* Fe2SeTe, nanosheet: MACE-MPA-0 (machine-learned potential) enthalpy of formation -0.2 eV atom⁻¹
* Sn3Si2C in I-4m2: PBE enthalpy of formation 0.6 eV atom⁻¹
* Na2HfMoO6 in R3: PBEsol enthalpy of formation -2.5 eV atom⁻¹
* defect chalcopyrite ZnGa2S4 in I-4: SevenNet-l3i5 (machine-learned potential) enthalpy of formation -0.7 eV atom⁻¹
* HfAlC2 in P4/mmm: PBE enthalpy of formation -0.1 eV atom⁻¹
* SnSiC2 in P3m1: LDA enthalpy of formation 0.4 eV atom⁻¹
* Li2BiSbO6 in P4/m: WC (remark: doubtful: it includes the strain energy of another functional's geometry) enthalpy of formation -1.2 eV atom⁻¹
* ZrHfC2 in Pmmn: MACE-MPA-0 (machine-learned potential) enthalpy of formation -0.9 eV atom⁻¹
* Sr2GeTiO6 in P-3m1: PBEsol enthalpy of formation -2.6 eV atom⁻¹
* CoAgSn8 in C222: PBEsol enthalpy of formation -0.1 eV atom⁻¹
* FeCo2Ni4Au in Pmm2: PBEsol enthalpy of formation 0.0 eV atom⁻¹
* SrTi2ZrO6 in P4/mmm: LDA (remark: doubtful: it includes the strain energy of another functional's geometry) enthalpy of formation -3.2 eV atom⁻¹
* TaSiAs in P4/nmm: PET-OMAD-S (machine-learned potential) enthalpy of formation -0.6 eV atom⁻¹
* SnIn2 in Fm-3m: SevenNet-0 (machine-learned potential) enthalpy of formation 0.0 eV atom⁻¹
* Ni3Cu3Sn2 in Pm: optB88-vdW (remark: doubtful: it includes the strain energy of another functional's geometry) enthalpy of formation -0.1 eV atom⁻¹
* WC in P63mc: r2SCAN enthalpy of formation 0.4 eV atom⁻¹ [observed: WC (simple hexagonal metal sublattice, P-6m2): formation enthalpy = -41 kJ/mol, or -0.21 eV/atom (298 K)]